First-principles data

Formula & Symmetry & Method & Elastic shear modulus [GPa] & Elastic modulus (E) [GPa] & Poisson's ratio ν & Mass density [g/cc] & Incompressibility K [GPa] & Universal elastic anisotropy (AU) \\
\hline
C6H14O9 & C2/c & r2SCAN+rVV10 & 9.1 & 23.7 & 0.30 & 1.69 & 17.1 & 2.7 \\
CaMgPt2P2 & Pmc21 & r2SCAN meta-GGA & 40.7 & 109 & 0.34 & 7.82 & 98.8 & 7.3 \\
RuNiCaP2 & I-4m2, no. 119 & r2SCAN meta-GGA & 74.7 & 183 & 0.23 & 5.79 & 106 & 0.31 \\
Ni4Sc2YSi4 & Immm, no. 71 & r2SCAN meta-GGA & 101 & 245 & 0.22 & 5.43 & 145 & 0.09 \\